Calculated properties

Calculations on Hf₂Al [I4/mmm] with hybrid DFT (HSE06) yield a formation energy of -0.30 eV per atom.

Calculations on Na2TeO4 [I4/mmm] with DFT (PBEsol) yield a formation energy of -1.41 eV per atom. In experiments on Na2TeO4 (phase not stated), the formation enthalpy is -313 kcal/mol, or -1.94 eV/atom (298 K).

With MACE-MPA-0 (machine-learned potential), we obtain for NaRb₂N [C2] (remark: doubtful) a formation energy of 0.41 eV per atom.

Calculations on thortveitite-type cadmium pyrovanadate with DFT (PBEsol) yield a formation energy of -1.99 eV per atom.

With DFT-LDA, we obtain for HfNbF₆ [Fm3̄m] (remark: doubtful: a missing or small moment may come from starting with too little spin, or none) a formation energy of -3.22 eV per atom.

With DFT (r2SCAN), we obtain for Y5ScN6 [C2/m] a formation energy of -1.98 eV per atom.

Calculations on zinc-blende strontia [F4̄3m] with hybrid DFT (HSE06) (remark: doubtful: it includes the strain energy of another functional's geometry) yield a formation energy of -2.63 eV per atom. Experimentally, SrO (NaCl type, Fm-3m) has a formation enthalpy of -592 kJ/mol (298 K).

Calculations on CdSe [P3221] with vdW-DF3-opt1 yield a formation energy of -0.49 eV per atom. Measurements on CdSe (α, P63mc) find a formation enthalpy of -146.8 kJ/mol (298.15 K, Knudsen/torsion effusion).

With DFT (PBEsol), we obtain for BaSr2Sc4O9 [R-3m] a formation energy of -3.32 eV per atom.

Calculations on LaAgSn [F4̄3m] with DFT (PBEsol) yield a formation energy of -0.61 eV per atom.

With r²SCAN+SOC, we obtain for Al₄AsBi₃ [R3m] (remark: doubtful: it includes the strain energy of another functional's geometry) a formation energy of -0.08 eV per atom.

With rev-vdW-DF2, we obtain for ZnCd₃S₂Se₂ [Cm] a formation energy of -0.67 eV per atom.